Calculated properties

formula  symmetry  system  method  remark  result
Cu0.65Ag0.35InTe2  I-42d, no. 122  statistically disordered mixed crystal  r2SCAN+rVV10  -  average volume per atom 31.0 A^3/atom
LuSeI  Pmmn, no. 59  -  r2SCAN+rVV10  -  computed bandgap energy 2.46 eV
HgMgTe (Hg fraction 0.629)  F-43m, no. 216  statistically disordered mixed crystal  r2SCAN+rVV10  -  average Hg–Te nearest-neighbor distance 2.83 Å; average Mg–Te nearest-neighbor distance 2.78 Å
IrNb(001) surface  P4/mmm, no. 123  terminated by half a plane of Ir over Nb  r²SCAN  -  surface energy σ 3.00 J m⁻²
NiNb2Se2S4  C2/m, no. 12  -  r2SCAN+rVV10  -  NN Ni–S separation 2.19 Å; NN Nb–S separation 2.47 Å; NN Nb–Se separation 2.64 Å
MoPr2B2O9  P-1, no. 2  excess electron self-trapped as a small polaron  r²SCAN  -  trapping energy E_trap 1.02 eV; energy level below the conduction band minimum 2.15 eV; energy cost of the lattice distortion 1.13 eV; hopping activation energy Ea 0.36 eV
NaNbS2  P63/mmc  (10-14) surface, ending in S over S and Na2Nb2  r²SCAN  -  Δz of surface S (positive away from the slab center) 0.11 Å
SrTiO3  -  Ca migration by the interstitial mechanism, tetragonal, charge +2  HSE  this method missed its lab check  ΔEm for three-dimensional migration 1.32 eV
Sn2BeMgAs4(110) surface  I-4, no. 82  terminated by BeSnAs2 over As, from the bulk band edges  r2SCAN+rVV10  -  ionization energy 5.40 eV
Ga2ZnSeS3(201) surface  P1, no. 1  terminated by Ga2ZnSeS3 over Ga2ZnSeS3, from the bulk band edges  HSE  -  ionization energy 6.98 eV
BaGeTeO6  P312, no. 149  antimony dopant on a tellurium site  HSE  further charges may be stable  (+/0) level relative to the valence band maximum 0.60 eV; (+/0) level's depth below the conduction band minimum 4.43 eV; (0/−) level relative to the valence band maximum 1.25 eV; (0/−) level's depth below the conduction band minimum 3.77 eV
ThAg2I8  C2/m, no. 12  -  r2SCAN+rVV10  -  exfoliation energy 10.4 meV/Å²; exfoliation energy per atom 76 meV atom⁻¹; monolayer ionization potential 6.40 eV
Sr2Mn3H2P4O16(10-1) surface  P2_1/c, no. 14  terminated by O over O and Sr, from the bulk band edges  r2SCAN+U  -  ionization energy 6.55 eV
HfZrO4  Pc  F on O's site next to Mg on Hf's site, an ordered alloy  HSE  -  complex binding energy for Fermi level in the middle of the gap (positive = bound) 0.85 eV; complex binding energy for Fermi level at the conduction band minimum (positive = bound) 0.26 eV
RbBe2P3O10  C2/c  interstitial Rb  r2SCAN with HSE06 band edges  further charges may be stable  unpaired electron number in the q = +1 state 0.00; unpaired electron number in the q = 0 state 1
Ca2NF  Fd-3m, no. 227  calcium vacancy defect  r2SCAN with HSE06 band edges  -  unpaired electron number in the q = -1 state 1; unpaired electron number in the q = -2 state 0.00
ZnCdHg2S4(102) surface  I-42m, no. 121  terminated by S over Hg2CdZnS2, from the bulk band edges  HSE  -  ionization energy 6.30 eV
Sr6RhPd  C2/m  -  r2SCAN+rVV10  -  basal spacing of the crystal 6.36 Å; min. interlayer contact length 4.35 Å
cubic Zr2C  Fd-3m, no. 227  -  r²SCAN  -  average volume per atom 17.5 A^3/atom
SrPdPt  Imma  (101) surface, ending in half a plane of Pt over Sr  r²SCAN  -  surface energy σ 1.14 J m⁻²
LaNi3  R-3m  (0001) surface, ending in half a plane of Ni over La  r²SCAN  -  surface energy σ 1.07 J m⁻²
AlNiLa3S7(10-10) surface  P6_3, no. 173  terminated by S over LaS, from the bulk band edges  r²SCAN  -  electron affinity χ 3.94 eV
V3P4S12(101) surface  C2, no. 5  terminated by 2 P over 2 S  r2SCAN+rVV10  -  E_vac − EF 5.98 eV
LaY0.875In0.125O3  Pnma  random alloy  HSE  -  energy gap to the conduction band edge at the zone-boundary point k = (0, 0.5, 0.5) 6.48 eV; energy gap to the conduction band edge at the zone-boundary point k = (0.5, 0, 0.5) 6.56 eV; Ec(k ≈ (0.4, 0.22, 0)) − E_VBM 6.62 eV